rev-vdW-DF2 predicts that HCHO on Rh(111) with 3.0 preadsorbed CH2CHCH2 per nm² (A = 1.01 nm²) has a shortest C–Rh bond length between adsorbate and surface of 2.08 angstrom, a shortest O–Rh bond length between adsorbate and surface of 2.16 angstrom, a longest C–H bond in the adsorbed species of 1.11 angstrom and an intra-adsorbate C–O bond length of 1.40 angstrom.